Computed values

Sr2Ni3RhSn4 (space group P-4m2) by r2SCAN => width of the hyperbolic region 0.00 eV, ⟨ε_2^inter⟩ (800–2500 nm) 38
CeScI4 (space group P2/m) by r2SCAN+rVV10 => nearest-neighbour bond length d(Sc–I) 2.97 Å, nearest-neighbour bond length d(Ce–I) 3.18 Å
Li4ThSe4 (space group C2/m) by r2SCAN => ΔE(VB1–VB2) 0.10 eV
Cs3K3Te4Se2 (space group P-62m) by r2SCAN+rVV10 => Cs 5p electron count per atom (filled states) 6.0, occupied Cs 5p band centre relative to the VBM -8.38 eV, K 3p electron count per atom (filled states) 6.0, occupied K 3p band centre relative to the VBM -14.19 eV, Te 5s electron count per atom (filled states) 1.8, occupied Te 5s band centre relative to the VBM -10.16 eV